Relaxed structures from a DFT study of one Kr atom in amorphous Ta2O5

They can include metastable forms, forms that only their symmetry keeps from distorting, and reference structures, such as a clean host or a free molecule. Many lattices were held, and may come from another functional. Learned potentials proposed many of the starting structures, and made any amorphous part.

A cell of the film with one added Kr (1 Kr, 75 O and 30 Ta atoms), relaxed in r2SCAN+rVV10:
106
Lattice="11.4141 -0.3485 -0.2164 -0.3485 11.3218 0.1298 -0.2164 0.1297 11.1286" pbc="T T T"
Ta 9.736 8.215 -0.083
O 3.383 2.216 0.049
O 9.558 10.352 0.03
O 10.373 6.462 0.142
O 8.609 4.3 0.269
Ta 0.325 0.06 0.542
Ta 5.004 10.036 0.516
Ta 8.562 0.561 0.551
O 6.129 5.501 0.725
O 6.845 10.744 1.05
O -0.095 3.684 1.159
Ta 10.343 4.898 1.309
O 7.809 2.052 1.375
Ta 6.901 3.803 1.355
O 8.599 8.24 1.403
O 10.303 0.763 1.501
O 5.208 3.025 1.59
O 5.06 8.582 1.795
O 1.49 1.684 1.948
Ta 3.361 2.553 1.957
O 4.264 11.2 1.952
O 2.755 4.278 2.161
O 0.599 10.468 2.224
O 0.557 5.886 2.296
Ta -0.067 2.512 2.785
O 9.873 3.51 2.808
O 9.256 5.915 2.782
O 2.136 7.94 2.801
Ta 2.369 6.028 2.935
O 10.819 8.023 2.9
O 4.256 6.353 3.036
O 7.237 4.298 3.071
Ta 8.984 7.876 3.286
Ta 5.293 7.931 3.525
O 3.764 1.777 3.598
Ta 1.089 9.289 3.631
O 7.076 7.441 3.691
Ta 4.614 -0.029 3.76
O 8.68 9.799 3.816
O 10.603 0.976 3.995
O 5.415 9.797 4.038
O 2.593 10.373 4.032
O 0.841 3.404 4.193
Ta 8.866 4.512 4.225
O 6.268 1.073 4.281
O 2.054 5.764 4.757
O 8.458 2.833 4.966
O -0.183 10.069 4.986
O 10.56 4.866 5.117
Ta 9.582 10.834 5.054
O 9.495 7.548 5.224
O 4.155 7.915 5.178
O 7.863 5.442 5.56
O 1.307 8.168 5.593
Ta 7.021 1.889 5.721
O 4.338 -0.027 5.827
Ta 0.804 4.394 5.882
O 8.626 0.516 6.042
O 5.688 3.168 6.142
Kr 1.479 0.814 6.234
O 2.567 3.413 6.212
Ta 2.949 7.004 6.241
O 4.192 5.508 6.365
Ta -0.284 8.805 6.663
O 9.848 9.852 6.737
Ta 8.607 6.611 6.839
Ta 4.124 3.747 7.069
O 7.363 7.904 7.123
O -0.032 3.435 7.214
O 1.53 5.725 7.213
O 6.537 0.729 7.291
O 10.379 7.023 7.483
O 8.017 2.659 7.735
Ta 4.436 11.232 7.687
O 5.226 9.532 7.914
O 3.11 7.459 8.05
Ta 8.561 0.707 8.085
O 4.257 1.85 8.104
O 0.781 9.371 8.08
O 10.356 1.028 8.192
O 8.204 5.358 8.299
O 7.724 10.314 8.731
O 2.756 10.792 8.664
O 1.823 2.174 8.796
O 3.858 4.609 8.789
Ta 6.655 8.671 8.859
Ta 0.099 2.93 9.123
O 5.878 6.824 9.137
Ta 2.126 6.076 9.22
Ta 8.141 3.791 9.301
O 9.973 3.599 9.501
O 1.053 4.598 9.612
O 8.437 8.025 9.629
Ta 3.184 1.236 9.709
Ta 1.63 9.474 9.828
O 8.175 1.468 9.944
O 1.229 7.55 9.935
O 6.264 3.879 9.967
O 4.893 0.27 10.154
Ta 5.127 5.513 10.157
O 5.951 9.09 10.517
O -0.014 1.764 10.646
O 3.384 6.103 10.69
O 1.509 11.33 10.748
O 3.203 9.284 10.845
O -0.1 9.591 10.875

A cell of the film with one added Kr (1 Kr, 75 O and 30 Ta atoms), relaxed in r2SCAN+rVV10:
106
Lattice="11.4141 -0.3485 -0.2164 -0.3485 11.3218 0.1298 -0.2164 0.1297 11.1286" pbc="T T T"
Ta 9.677 8.256 -0.063
O 8.795 4.284 0.103
O 10.33 6.518 0.102
O 3.39 9.003 0.066
Ta 0.361 -0.003 0.41
Ta 8.604 0.578 0.394
O 6.231 5.523 0.36
Ta 5.083 9.91 0.739
O 6.933 10.691 0.9
O 0.028 3.886 1.081
Ta 7.012 3.867 1.065
O 10.396 0.929 1.234
O 7.787 2.052 1.162
Ta 10.377 5.023 1.294
O 5.24 3.217 1.352
O 8.62 8.3 1.477
Ta 3.386 2.954 1.778
O 1.621 1.947 1.926
O 2.82 4.69 2.096
O 0.549 6.173 2.231
O 5.427 8.806 2.192
O 0.527 10.739 2.248
O 4.272 11.065 2.23
Ta 0.014 2.631 2.622
O 9.947 3.622 2.744
O 7.474 4.403 2.737
O 9.336 6.09 2.84
Ta 2.312 6.387 2.963
O 4.141 6.882 3.018
O 2.046 8.331 3.03
O 10.759 8.357 3.092
O 3.789 2.085 3.371
Ta 8.942 7.947 3.385
O 8.663 9.984 3.741
Ta 4.411 0.292 3.846
O 10.596 1.155 3.822
Ta 0.965 9.658 3.766
O 7.066 7.732 4.017
Ta 5.255 8.151 3.971
O 0.895 3.599 4.069
Ta 8.897 4.507 4.184
O 6.147 1.197 4.281
O 2.313 10.902 4.255
Kr 5.151 4.693 4.4
O 4.949 9.913 4.588
Ta 9.867 -0.244 4.794
O 2 6.08 4.758
O 8.165 3.012 4.979
O 10.56 4.86 5.148
O 9.531 7.802 5.322
O -0.197 10.496 5.264
O 7.953 5.676 5.351
O 4.243 7.472 5.615
Ta 0.974 4.56 5.71
O 0.996 8.421 5.667
Ta 6.837 1.903 5.834
O 8.585 0.724 5.854
O 4.081 0.939 6
O 2.676 3.603 6.052
Ta 2.663 7.825 6.515
O 3.075 9.665 6.544
O 5.601 3.093 6.614
Ta 10.925 8.822 6.651
Ta 8.691 6.628 6.806
O 9.535 10.17 6.827
O 6.537 0.433 7.096
O 0.244 3.459 7.052
O 1.732 6.012 7.221
O 7.452 7.872 7.175
Ta 3.822 2.838 7.282
Ta 4.229 10.93 7.441
O 8.058 2.465 7.635
O 10.358 7.241 7.583
O 5.34 9.411 7.753
Ta 8.643 0.468 7.859
O 10.429 1.011 8.046
O 8.345 5.204 8.123
O 0.624 9.616 8.278
O 2.192 2.094 8.431
O 4.557 1.362 8.457
O 4.048 4.312 8.453
O 2.824 7.893 8.468
O 5.831 6.726 8.848
O 7.676 10.253 8.839
Ta 0.278 2.78 8.877
Ta 6.601 8.612 8.876
O 2.984 10.578 8.906
Ta 8.311 3.636 9.143
Ta 2.038 6.061 9.206
O 10.146 3.402 9.287
O 1.168 4.453 9.472
O 8.323 7.962 9.718
O 8.307 1.372 9.763
Ta 5.218 5.319 9.812
Ta 3.255 1.061 9.917
O 6.453 3.731 9.87
Ta 1.782 9.212 9.927
O 1.1 7.359 10.16
O 3.492 5.887 10.41
O 0.348 1.688 10.458
O 5.724 8.967 10.485
O 4.741 0.362 10.786
O 1.586 11.13 10.789
O 3.033 2.539 11.044
O -0.075 9.497 10.96
O 9.378 10.485 11.048

A cell of the film with one added Kr (1 Kr, 75 O and 30 Ta atoms), relaxed in r2SCAN+rVV10:
106
Lattice="11.4141 -0.3485 -0.2164 -0.3485 11.3218 0.1298 -0.2164 0.1297 11.1286" pbc="T T T"
Ta 9.604 8.404 0.027
O 9.572 10.469 -0.024
O 8.688 4.411 0.283
Ta 8.573 0.595 0.532
Ta 0.38 0.082 0.582
Ta 4.985 10.08 0.562
O 6.175 5.528 0.695
O 10.216 6.829 0.734
O 6.829 10.841 1.07
O -0.132 3.727 1.164
O 7.904 2.137 1.332
Ta 6.932 3.824 1.327
Ta 10.271 4.965 1.387
O 10.311 0.784 1.529
O 5.24 3.016 1.491
O 8.491 8.577 1.542
O 4.573 -0.04 1.827
O 5.1 8.636 1.826
O 1.509 1.673 1.929
Ta 3.394 2.562 1.898
O 2.809 4.271 2.167
O 0.63 5.898 2.151
O 0.519 10.438 2.273
Ta -0.048 2.559 2.721
O 9.876 3.593 2.831
Ta 2.355 6.035 2.914
O 9.202 5.981 2.889
O 2.137 7.965 2.887
O 4.248 6.383 3.001
O 7.22 4.3 3.052
O 10.794 8.07 3.128
Ta 8.928 7.961 3.33
O 3.787 1.855 3.573
Ta 5.256 7.954 3.553
Ta 1.08 9.308 3.708
Ta 4.569 0.024 3.775
O 7.038 7.504 3.766
O 8.742 9.898 3.89
O 10.663 1.085 4.046
O 2.546 10.456 4.029
O 0.848 3.483 4.12
O 5.321 9.819 4.073
O 6.266 1.045 4.263
Ta 8.823 4.525 4.26
O 1.976 5.76 4.724
O 8.408 2.827 4.948
O -0.048 10.253 5.135
Ta 9.662 10.934 5.091
O 10.493 4.849 5.196
O 4.138 7.893 5.213
O 9.396 7.65 5.264
O 7.76 5.477 5.519
O 1.294 8.183 5.638
Ta 7.01 1.843 5.716
O 4.233 0.039 5.839
Ta 0.762 4.326 5.865
O 8.615 0.523 6.044
O 5.646 3.1 6.104
O 2.46 3.247 6.217
O 4.097 5.391 6.207
Ta 2.899 6.947 6.192
Ta -0.296 8.885 6.71
Ta 8.55 6.634 6.781
O 9.848 9.918 6.788
Ta 4.062 3.67 6.973
O -0.091 3.295 7.134
O 1.491 5.651 7.194
O 7.302 7.885 7.168
O 6.503 0.65 7.273
O 10.314 7.072 7.41
O 7.961 2.588 7.663
Ta 4.385 11.206 7.682
O 5.177 9.498 7.924
O 3.214 7.245 8.007
Ta 8.532 0.603 8.078
O 4.229 1.833 8.112
O 10.325 0.873 8.213
O 8.206 5.266 8.206
O 0.756 9.337 8.16
O 1.708 1.737 8.601
O 3.916 4.581 8.688
O 7.719 10.22 8.717
O 2.755 10.704 8.701
Ta 6.586 8.631 8.897
Ta 0.157 2.749 9.025
O 5.844 6.788 9.149
Ta 8.138 3.688 9.195
Ta 2.23 5.934 9.177
O 9.918 3.284 9.427
O 1.249 4.312 9.466
Kr 10.652 5.827 9.641
Ta 3.169 1.222 9.709
O 8.332 7.964 9.782
O 8.078 1.402 9.895
O 1.544 7.537 9.932
Ta 1.638 9.466 9.902
O 6.323 3.811 10.013
Ta 5.172 5.424 10.147
O 4.855 0.287 10.158
O 5.917 9.141 10.54
O 0.068 1.768 10.669
O 3.411 5.887 10.704
O -0.121 9.599 10.89
O 1.574 11.318 10.87
O 3.206 9.319 10.956
O 3.092 2.46 11.07

A cell of the film with one added Kr (1 Kr, 75 O and 30 Ta atoms), relaxed in r2SCAN+rVV10:
106
Lattice="11.4141 -0.3485 -0.2164 -0.3485 11.3218 0.1298 -0.2164 0.1297 11.1286" pbc="T T T"
O 9.619 10.372 -0.037
O 3.435 2.26 0.095
O 10.325 6.392 0.125
O 5.427 4.251 0.264
Ta 8.626 0.442 0.48
Ta 0.393 0.084 0.582
Ta 5.009 10.073 0.563
Kr 6.828 6.631 0.901
O -0.031 3.758 1.108
O 6.898 10.71 1.12
Ta 6.825 3.435 1.408
O 10.356 0.727 1.524
O 7.987 1.945 1.455
Ta 10.66 5.044 1.454
O 8.932 8.396 1.47
O 4.585 -0.103 1.892
O 1.487 1.648 1.869
Ta 3.382 2.492 2.013
O 5.304 2.532 2.038
O 5.08 8.692 1.957
O 2.965 4.288 2.173
O 0.668 10.404 2.238
O 0.811 5.962 2.321
Ta -0.031 2.528 2.744
O 9.964 3.572 2.742
O 9.373 5.982 2.8
O 7.35 4.355 2.902
O 2.321 7.915 2.86
Ta 2.713 6.043 2.989
O 4.54 6.368 3.134
O 11.004 7.928 3.08
Ta 9.144 7.952 3.358
O 3.52 1.688 3.704
Ta 5.43 8.097 3.687
Ta 1.217 9.271 3.667
Ta 4.619 0.058 3.796
O 7.234 7.617 3.775
O 8.899 9.879 3.803
O 10.749 1.094 4.062
O 0.989 3.421 4.071
O 2.74 10.258 4.092
Ta 8.938 4.538 4.187
O 5.496 9.896 4.233
O 6.267 1.099 4.251
O 8.466 2.846 4.849
O 2.245 5.716 4.758
O 10.655 4.766 5.054
O 0.053 10.232 5.068
Ta 9.74 10.919 5.077
O 9.637 7.66 5.27
O 4.231 7.907 5.261
O 8.005 5.537 5.505
O 1.385 8.16 5.622
Ta 7.082 1.892 5.683
O 4.197 0.082 5.847
Ta 0.937 4.284 5.845
O 8.665 0.497 5.969
O 5.707 3.139 6.009
O 2.679 3.364 6.269
Ta 2.982 6.988 6.28
O 4.269 5.517 6.492
Ta -0.156 8.903 6.694
Ta 8.705 6.714 6.826
O 9.969 9.947 6.754
O 0.046 3.302 7.118
Ta 4.28 3.737 7.123
O 1.496 5.711 7.149
O 7.395 7.936 7.108
O 6.535 0.639 7.197
O 10.454 7.161 7.539
O 7.98 2.551 7.565
Ta 4.419 11.248 7.649
O 5.159 9.503 7.876
Ta 8.528 0.609 8.041
O 3.018 7.47 8.074
O 0.895 9.487 8.096
O 10.326 0.96 8.158
O 4.302 1.831 8.159
O 8.341 5.467 8.241
O 7.726 10.208 8.603
O 5.907 4.081 8.676
O 1.777 2.125 8.815
O 3.454 4.572 8.759
Ta 6.552 8.613 8.829
O 2.831 10.82 8.753
Ta 7.962 3.829 9.036
Ta 0.004 2.872 9.066
O 5.813 6.839 9.149
Ta 1.939 6.062 9.181
O 9.771 3.428 9.327
O 0.81 4.622 9.565
Ta 3.182 1.284 9.73
O 8.375 8.055 9.701
O 8.045 1.277 9.886
Ta 4.893 5.345 9.863
O 1.146 7.604 9.931
Ta 1.692 9.482 9.87
O 4.882 0.348 10.337
O 5.925 9.199 10.486
O -0.042 1.748 10.628
O 3.281 6.162 10.558
O 1.559 11.346 10.803
O 7.674 4.09 10.906
O 3.231 9.265 10.926
O -0.05 9.613 10.881
Ta 9.609 8.351 10.981

A cell of the film with one added Kr (1 Kr, 75 O and 30 Ta atoms), relaxed in r2SCAN+rVV10:
106
Lattice="10.9757 0.3254 0.1783 0.3258 10.6961 0.3065 0.1779 0.3026 11.4036" pbc="T T T"
Ta 8.613 6.438 0.33
O 10.547 2.414 0.426
O 1.542 10.458 0.379
O 1.078 4.441 0.467
O 7.249 2.131 0.635
Ta 4.279 5.98 0.795
O 10.345 6.911 1.136
O 2.287 7.08 1.422
O 7.559 7.658 1.433
O 6.634 10.243 1.402
Ta 0.436 0.71 1.53
O 3.352 4.56 1.475
O 9.377 0.682 1.583
O 4.71 1.647 1.722
O 7.916 5.166 1.735
O 1.699 2.043 1.767
Ta 5.996 8.601 1.934
O 4.066 9.07 2.102
Ta 1.734 3.87 2.305
O 5.158 6.531 2.502
Ta 2.452 8.379 2.824
O 1.569 10.007 2.937
O 10.99 4.91 2.952
Ta 8.654 1.067 3.387
O 6.795 1.166 3.428
O 8.711 3.041 3.404
O 10.709 1.433 3.544
Ta 5.1 2.102 3.529
O 3.33 3.098 3.462
O 6.1 3.712 3.469
Ta 7.828 4.646 3.473
O 0.75 7.473 3.571
O 2.115 5.178 3.801
O 6.119 8.644 3.867
O 3.402 7.658 4.243
O 9.031 9.893 4.221
O 9.182 5.947 4.269
Ta 11.204 6.179 4.418
O 1.152 2.871 4.535
O 4.705 0.289 4.629
Ta 4.997 6.625 4.573
O 6.841 5.947 4.751
Ta 2.758 3.824 5.245
O 9.059 1.227 5.33
Ta 0.253 1.261 5.273
O 4.457 2.566 5.4
O 4.111 5.22 5.399
Ta 6.113 9.4 5.695
O 2.104 0.822 5.772
O 0.999 5.07 5.931
O 7.92 8.362 6.048
O 8.496 4.347 6.136
O 10.286 7.135 6.067
O 5.294 7.711 6.078
Ta 9.306 9.984 6.127
O 11.143 10.335 6.104
Ta 8.389 6.357 6.167
Ta 3.86 0.991 6.426
O 7.345 10.727 6.46
Kr 2.432 8.705 6.651
O 10.621 2.593 6.873
O 2.866 3.099 7.081
O 4.943 9.964 7.152
O 6.944 6.255 7.448
O 8.175 2.089 7.619
Ta 0.315 6.031 7.598
O 2.309 6.207 7.66
O 5.31 1.707 7.777
Ta 9.275 3.679 7.811
O 9.367 5.809 7.866
Ta 6.957 0.786 8.088
O 9.098 10.19 8.146
O 3.095 0.894 8.332
O 10.938 8.171 8.262
O 4.748 4.541 8.513
O 11.152 4.454 8.517
O 0.705 10.535 8.828
Ta 3.459 2.773 8.965
O 7.64 4.121 8.952
Ta 3.481 5.907 9.007
O 4.983 7.177 9.002
Ta 6.501 5.527 9.122
O 6.698 9.651 9.053
Ta 10.272 9.444 9.54
O 2.511 4.31 9.648
O 3.294 9.253 9.608
O 9.768 2.843 9.66
O 0.68 6.025 9.73
O 1.773 2.108 9.857
Ta 5.157 9.047 9.893
Ta 2.131 10.754 9.914
O 7.204 1.253 9.959
Ta 0.333 3.884 10.313
O 7.504 6.538 10.332
O 4.686 2.554 10.392
O 9.285 8.209 10.493
O 0.898 8.611 10.578
O 3.098 6.643 10.736
O 9.771 10.848 10.842
O 5.109 10.678 10.908
O 9.732 5.117 11.008
O 5.408 5.329 10.971
Ta 9.002 1.836 11.126
Ta 1.127 6.937 11.367
Ta 5.79 1.439 11.502
O 5.371 8.091 11.573

A cell of the film with one added Kr (1 Kr, 75 O and 30 Ta atoms), relaxed in r2SCAN+rVV10:
106
Lattice="10.9757 0.3254 0.1783 0.3258 10.6961 0.3065 0.1779 0.3026 11.4036" pbc="T T T"
O 10.596 2.422 0.359
O 1.129 4.396 0.388
O 1.501 10.512 0.379
O 7.164 2.227 0.555
Ta 4.315 5.999 0.762
O 10.38 6.644 1.025
O 6.66 10.216 1.346
O 3.39 4.557 1.407
O 2.304 7.089 1.41
O 7.519 7.527 1.422
Ta 0.373 0.726 1.557
O 9.26 1.057 1.686
O 4.687 1.586 1.717
O 7.96 5.054 1.685
O 1.647 2.031 1.804
Ta 6.037 8.582 1.931
Kr 9.994 9.07 2.022
O 4.114 9.043 2.117
Ta 1.78 3.876 2.224
O 5.106 6.532 2.521
Ta 2.498 8.388 2.851
O 1.654 10.025 2.903
O 11.032 4.832 2.963
O 6.799 1.223 3.439
O 3.322 3.098 3.397
O 6.073 3.717 3.441
Ta 5.079 2.09 3.508
Ta 7.786 4.669 3.463
Ta 8.654 1.146 3.563
O 10.732 1.334 3.638
O 8.715 3.1 3.648
O 0.832 7.41 3.608
O 2.134 5.131 3.779
O 6.167 8.644 3.869
Ta 0.249 5.809 4.245
O 9.188 5.96 4.236
O 3.396 7.768 4.365
O 8.904 9.959 4.364
O 4.727 0.263 4.629
Ta 4.957 6.63 4.595
O 1.22 2.722 4.704
O 6.832 5.959 4.723
Ta 2.75 3.79 5.217
Ta 0.27 1.134 5.389
O 4.38 2.507 5.353
O 4.116 5.213 5.427
O 9.141 1.159 5.491
Ta 6.113 9.387 5.698
O 2.082 0.571 5.889
O 1.038 5.086 5.939
O 10.302 7.147 6.039
O 8.526 4.35 6.13
Ta 8.396 6.344 6.149
O 5.328 7.685 6.095
O 7.935 8.327 6.11
O 11.188 10.161 6.144
Ta 9.341 9.882 6.236
Ta 3.831 0.921 6.436
O 7.321 10.69 6.506
O 10.644 2.533 6.952
O 2.853 3.06 7.053
O 4.848 9.878 7.127
O 6.927 6.201 7.401
O 8.134 2.14 7.596
Ta 0.319 6.104 7.581
O 2.287 6.591 7.573
O 5.287 1.704 7.743
Ta 9.293 3.694 7.799
O 9.371 5.846 7.852
Ta 6.957 0.816 8.081
O 9.075 10.256 8.215
O 10.816 8.231 8.259
O 3.115 0.911 8.366
O 11.165 4.495 8.453
O 4.704 4.605 8.46
Ta 3.483 2.818 8.918
Ta 3.428 6.021 8.888
O 0.693 10.547 8.881
O 7.648 4.128 8.95
O 4.982 7.189 8.979
O 6.647 9.674 9.036
Ta 6.481 5.514 9.083
O 2.489 4.381 9.489
O 9.791 2.83 9.612
O 3.245 9.25 9.584
Ta 10.24 9.472 9.623
O 0.716 6.062 9.664
O 1.788 2.174 9.836
Ta 5.121 9.073 9.88
Ta 2.139 10.789 9.931
O 7.195 1.245 9.952
Ta 0.391 3.853 10.229
O 7.534 6.559 10.233
O 4.684 2.588 10.372
O 9.263 8.247 10.586
O 0.86 8.592 10.608
O 3.128 6.627 10.688
O 9.734 5.064 10.889
O 5.048 10.698 10.896
O 9.767 10.921 10.929
O 5.491 5.345 10.99
Ta 8.975 1.933 11.127
Ta 1.173 6.909 11.339
Ta 5.771 1.444 11.482
O 5.372 8.111 11.551
Ta 8.78 6.621 11.664

A cell of the film with one added Kr (1 Kr, 75 O and 30 Ta atoms), relaxed in r2SCAN+rVV10:
106
Lattice="10.9757 0.3254 0.1783 0.3258 10.6961 0.3065 0.1779 0.3026 11.4036" pbc="T T T"
O 1.106 4.529 0.425
O 10.509 2.475 0.536
O 1.529 10.501 0.519
O 7.239 2.111 0.647
Ta 4.385 6.059 0.701
O 10.407 7.007 1.076
O 2.339 7.319 1.331
O 7.583 7.735 1.35
O 3.311 4.811 1.513
O 6.587 10.274 1.451
Ta 0.408 0.803 1.63
O 4.657 1.653 1.612
O 8.053 5.242 1.636
O 9.342 0.703 1.667
O 1.636 2.179 1.819
Ta 5.992 8.614 2.01
Ta 1.727 4.022 2.247
O 4.113 9.159 2.153
O 5.191 6.6 2.449
O 10.974 5.007 2.93
Ta 2.465 8.513 2.858
O 6.001 3.883 3.044
O 1.658 10.181 3.099
Ta 5.066 2.295 3.288
O 3.303 3.233 3.334
Ta 7.775 4.737 3.342
O 0.778 7.532 3.401
Ta 8.557 1.09 3.501
O 8.556 3.079 3.493
O 6.65 1.252 3.576
O 10.614 1.505 3.604
O 6.087 8.546 3.945
O 1.993 5.13 3.95
O 8.812 9.874 4.136
O 3.342 7.652 4.254
O 9.167 5.822 4.352
Ta 11.136 6.317 4.384
Ta 4.942 6.567 4.538
O 6.819 5.937 4.665
O 1.222 2.658 4.785
O 4.162 2.175 5.143
Ta 2.76 3.665 5.202
O 4.794 10.536 5.161
Ta 0.23 0.981 5.326
O 4.169 5.06 5.283
O 9.076 1.04 5.37
O 10.02 7.716 5.62
Ta 5.951 9.209 5.869
O 11.188 10.075 5.91
O 2.007 0.445 5.978
Kr 6.51 3.362 5.981
O 0.646 5.381 5.994
Ta 9.328 9.616 5.965
O 5.136 7.496 6.149
O 7.72 8.26 6.106
Ta 8.45 6.417 6.198
Ta 3.762 0.741 6.495
O 8.965 4.511 6.522
O 7.258 10.573 6.485
O 10.715 2.282 7.003
O 2.967 2.982 7.044
O 6.97 6.087 7.415
O 2.435 6.4 7.515
O 4.872 9.717 7.501
O 5.314 1.511 7.742
O 8.264 1.869 7.713
Ta 0.372 6.22 7.753
O 9.458 6.651 7.822
Ta 9.414 3.365 7.92
Ta 6.949 0.593 8.039
O 0.364 8.088 8.023
O 9.178 10.016 7.973
O 3.064 0.861 8.438
O 4.767 4.537 8.512
O 10.973 4.572 8.551
Ta 3.492 5.932 8.912
O 0.714 10.679 8.894
Ta 3.423 2.75 8.977
O 7.787 4.09 8.981
O 5.054 7.135 9.01
Ta 6.572 5.441 9.122
O 6.869 9.544 9.152
Ta 10.346 9.536 9.429
O 2.45 4.337 9.493
O 0.792 6.131 9.707
O 3.272 9.23 9.657
O 9.875 2.786 9.79
Ta 5.162 9.022 9.757
O 7.212 1.215 9.965
O 1.786 2.125 9.952
Ta 2.12 10.722 10.038
Ta 0.324 3.921 10.344
O 7.543 6.569 10.268
O 9.436 8.197 10.334
O 4.688 2.569 10.359
O 0.966 8.761 10.575
O 3.146 6.62 10.684
O 5.146 10.668 10.793
O 9.757 10.814 10.84
O 9.786 5.207 10.979
O 5.519 5.275 11.013
Ta 9.004 1.781 11.221
Ta 5.814 1.377 11.385
Ta 1.212 7.092 11.366
O 5.36 8.159 11.537
Ta 8.833 6.879 11.641

A cell of the film with one added Kr (1 Kr, 75 O and 30 Ta atoms), relaxed in r2SCAN+rVV10:
106
Lattice="10.9757 0.3254 0.1783 0.3258 10.6961 0.3065 0.1779 0.3026 11.4036" pbc="T T T"
O 1.265 4.522 0.306
O 7.298 2.137 0.393
O 10.736 2.536 0.459
O 1.744 10.667 0.468
O 10.4 6.733 1.013
O 3.728 4.78 1.243
O 7.48 5.892 1.261
Ta 5.615 5.158 1.352
O 6.426 10.185 1.427
O 2.01 7.037 1.543
O 9.562 0.85 1.639
Ta 0.608 0.918 1.61
O 4.82 1.753 1.598
O 1.926 2.228 1.813
Ta 5.463 8.661 1.905
Ta 2.156 4.109 2.059
Kr 8.609 8.501 2.126
O 3.718 9.111 2.065
O 0.26 4.454 2.616
O 5.101 6.621 2.552
O 6.176 3.926 2.665
O 1.37 9.955 2.894
O 7.037 1.289 3.008
Ta 2.101 8.255 2.97
O 3.649 3.326 3.329
Ta 8.81 1.171 3.447
Ta 5.236 1.973 3.446
O 8.808 3.187 3.421
O 10.888 1.583 3.628
O 0.49 7.412 3.678
O 2.218 5.151 3.795
O 5.994 8.442 3.775
Ta 11.152 5.945 4.257
O 3.249 7.717 4.334
O 9.1 9.988 4.271
O 5.374 10.832 4.282
Ta 7.536 4.12 4.386
O 9.255 5.859 4.483
Ta 4.896 6.688 4.628
O 6.778 5.929 4.673
O 1.301 2.808 4.856
O 6.324 2.848 4.918
O 3.987 2.032 5.121
Ta 2.903 3.728 5.126
Ta 0.201 1.177 5.402
O 9.152 1.233 5.387
O 4.181 5.199 5.514
Ta 6.077 9.463 5.471
O 7.744 8.338 5.788
O 0.705 5.344 5.896
O 1.881 0.563 6.138
O 8.335 4.243 6.134
Ta 8.305 6.509 6.145
O 5.249 7.77 6.069
Ta 9.36 9.738 6.139
O 11.175 10.208 6.1
O 9.947 7.73 6.4
O 7.348 10.645 6.356
Ta 3.613 0.975 6.668
O 4.718 10.031 6.707
O 10.612 2.626 6.934
O 2.997 3.083 7.054
O 6.875 6.186 7.318
O 5.317 1.707 7.609
O 8.202 2.085 7.646
O 2.224 6.551 7.564
O 9.374 5.79 7.677
Ta 11.22 6.602 7.788
Ta 6.944 0.786 7.949
Ta 9.323 3.694 7.877
O 9.057 10.144 8.137
O 11.125 8.402 8.415
O 4.702 4.625 8.55
O 11.157 4.573 8.46
O 3.17 0.991 8.568
O 6.412 9.646 8.843
O 7.695 4.107 8.932
Ta 3.443 6.137 8.885
Ta 3.499 2.964 8.976
O 5.09 7.152 9.01
O 0.728 10.722 8.981
Ta 6.526 5.508 9.101
O 3.308 9.241 9.447
O 2.458 4.519 9.451
O 9.907 2.833 9.614
Ta 10.279 9.622 9.598
O 0.44 6.092 9.716
O 6.959 1.032 9.825
O 1.77 2.316 9.858
O 7.742 6.664 9.925
Ta 5.143 8.973 9.96
Ta 2.209 10.727 10.027
Ta 0.535 3.92 10.199
O 4.659 2.537 10.374
O 2.987 6.831 10.527
O 9.339 8.362 10.554
O 0.958 8.841 10.704
O 5.902 5.07 10.929
O 9.703 10.999 10.91
O 9.686 4.887 11.007
O 4.923 10.596 10.976
Ta 9.195 2.014 11.212
Ta 1.199 7.066 11.299
Ta 5.805 1.346 11.399
Ta 8.98 6.567 11.4
O 5.713 8.044 11.599
